Computed values

Crystal, Symmetry, System, Functional, Result
LiAg15Ga16Se24S8, "P1, #1", (01-1) surface plane, DFT (r2SCAN), surface energy 0.5 J/m2
KNdO2, "R-3m, #166", -, DFT (r2SCAN), volume 18 Å³/atom